Computed values

r2SCAN+rVV10 gives BeMgS3Zn in P21 an atomic volume of 18.5 Å3/atom.

r2SCAN gives InO3W in P21/c an atomic volume of 15.3 Å3/atom.

r2SCAN predicts that Mo4N3 in Imm2 (no spin) has an atomic volume of 10.8 Å3/atom.

r2SCAN gives Ti2Ru2Si in R-3m an atomic volume of 13.8 Å3/atom.

r2SCAN+U gives Na2MoTcO6 in Fm-3m an atomic volume of 11.5 Å3/atom.

r2SCAN gives ordered Sc0.75In0.25N in R-3m an atomic volume of 11.7 Å3/atom.

r2SCAN gives AgPbSnSbTe4 in Pmmm an atomic volume of 30.9 Å3/atom.

r2SCAN predicts that Fe5GaMn2N8 in I4/mmm has an atomic volume of 9.4 Å3/atom.

r2SCAN+U gives Zn2Ni2O5 in Cm an atomic volume of 9.8 Å3/atom.

r2SCAN gives As8CoFeRu2 in P2/m an atomic volume of 16.1 Å3/atom.

r2SCAN predicts that Cu5InO4 in P2/c has an atomic volume of 12.7 Å3/atom.

r2SCAN+U predicts that Fe3O6W in Pa-3 has an atomic volume of 12.6 Å3/atom.